Simulation summary

Formula & Space group & System & Theory & Remark & Result \\
\hline
Rh$_3$Ir$_3$Sc$_2$B$_4$ & P2/m, #10 & Ru replacing Ir (Ru$_{Ir}$) (site 1 of 2), 1 in 6 & BEEF-vdW & doubtful & cell spin magnetic moment 0.004 Bohr magnetons \\
Cs$_2$Sb$_2$Al$_2$O$_7$ & P$\bar{3}$m1, #164 & Ba replacing Cs (Ba$_{Cs}$), 1 in 6 & TASK & doubtful & cell spin magnetic moment 0.992 Bohr magnetons \\
NaKTeBr$_6$ & P312, #149 & neutral K self-interstitial (K$_{i}$), 27-atom cell & DFT (r2SCAN) & - & cell spin magnetic moment 1 Bohr magnetons; largest single-site spin moment (m$_{max}$) 0.147 Bohr magnetons \\
β-indium monoselenide & - & Co replacing Se (Co$_{Se}$), 25% Co & MGGAC & doubtful & cell spin magnetic moment 0.362 Bohr magnetons; largest single-site spin moment (m$_{max}$) 0.577 Bohr magnetons \\